rev-vdW-DF2 predicts that ordered AlP0.8Sb0.2 (space group No. 44) has a theoretical bandgap of 0.6 eV.

AM05 gives ZrNbAs (space group No. 139) (+1.6% (001) biaxial strain, out-of-plane dimension fixed) a theoretical bandgap of 0.0 eV.